First-principles data

When an O atom occupying an As lattice site (OAs) in aluminum arsenide (q = +1, C3v) is calculated with RPBE at r2SCAN's lattice (remark: the structure may be metastable in r2SCAN), the mean distance from O to 3 Al neighbours (for the defect's O, 64-site cell, one k-point) is 1.944 Å.